Simulation summary

formula	space group	system	theory	average volume per atom [Å³ per atom]
Hg₃STe₂	P3m1	-	HSE06	32.2
MoPt3	Pm-3m	-1.5% biaxial strain in the (001) plane	MEAM (force field)	14.7
CaPbSn2Te4	Imma	Imma order with 46% unlike pairs	PET-OMAD-S (machine-learned potential)	32.1
α-magnesium sesquicarbide	-	ε_biax = -1% in the (001) plane	HSE06	12.4